Simulation summary

According to a mean-field microkinetic model on optB88-vdW//rev-vdW-DF2 (worse than guessing on published processes), thermal CoSi2 ALD with [Co(acac)2] as the precursor followed by SiCl4 and then H2 as co-reactants on the mixed Co–Si termination of CoSi2(110) (doses: 10 Pa for 2 s then 100 Pa for 10 s then 100 Pa for 10 s, with 5 s purges, acac: acetylacetonate) (remark: this model missed its lab check; the model has no sink for the precursor's carbon, so any that stays limits growth; some by-products' volatility is assumed; saturation is unsure, as dense layers rebuild the surface; no growth of CoSi2, with solid SiO2 favoured; that may be false, as this functional puts deposition too far uphill) has a net Co GPC at 100 °C of 0.00 atoms/nm², a net Si GPC at 100 °C of 0.00 atoms/nm², a net Co GPC at 200 °C of 0.00 atoms/nm², a net Si GPC at 200 °C of 0.012 atoms/nm², a net Co GPC at 400 °C of 0.00 atoms/nm² and a net Si GPC at 400 °C of 0.00 atoms/nm².